[PBEsol] NaZrAsO5 (C2/c, #15): average volume per atom = 13.6 Å^3/atom